Simulation summary

Calculations on a free-standing (011) slab of polar orthorhombic (Pca21) HfO2 with 8 cation layers (in-plane lattice biaxially strained by +1.5%, c is the polar axis, negative face decorated with H⁺ and positive face with OH⁻, each at 1 per 38 Å²) with r2SCAN+rVV10 (remark: not checked against measurements) yield an average bond length of 2-fold coordinated O at the positive polar surface of 1.98 Å, a mean Bader partial charge on oxygen atoms bridging 2 cations at the face toward which the polarization points of -1.26 e, an average bond length of 3-fold coordinated O at the positive polar surface of 2.11 Å, a mean Bader partial charge on oxygen atoms bridging 3 cations at the face toward which the polarization points of -1.30 e, an average bond length of OH coordinated to 1 cation on the positively polarized surface of 1.93 Å and an average net Bader charge of 1-fold cation-coordinated OH at the positive polar surface of -0.63 e.

With r2SCAN+rVV10, we obtain for a substrate-free Hf0.5Zr0.5O2 film 12 cation layers thick, cut parallel to the (110) plane of the tetragonal P42/nmc crystal (orientation given in the axes of a 3.6 × 3.6 × 5.2 Å cell, Hf planes alternating with Zr planes, both faces clean) (remark: not checked against measurements; it may have no barrier to the lower form; only metastable) a ⟨M–O⟩ bond length of 2-coordinated O at the higher-vacuum-level termination of 2.02 Å, a mean QTAIM charge of O coordinated by 2 cations at the surface with the higher vacuum level of -1.27 e, a ⟨M–O⟩ bond length of 3-coordinated O at the higher-vacuum-level termination of 2.09 Å and a mean QTAIM charge of O coordinated by 3 cations at the surface with the higher vacuum level of -1.32 e.

With r2SCAN+rVV10, we obtain for a free-standing (111) slab of polar orthorhombic (Pca21) ZrO2 with 5 cation layers (c as the polar axis, H⁺ adsorbed on the negative surface and O exchanged for N on the positive surface, 1 of each per cell of area 46 Å²) (remark: not checked against measurements) an average bond length of 2-fold coordinated O at the positive polar surface of 2.05 Å, a mean Bader partial charge on oxygen atoms bridging 2 cations at the face toward which the polarization points of -1.31 e, an average bond length of 3-fold coordinated O at the positive polar surface of 2.16 Å, a mean Bader partial charge on oxygen atoms bridging 3 cations at the face toward which the polarization points of -1.35 e, an average bond length of 4-fold coordinated O at the positive polar surface of 2.18 Å and a mean Bader partial charge on oxygen atoms bridging 4 cations at the face toward which the polarization points of -1.36 e.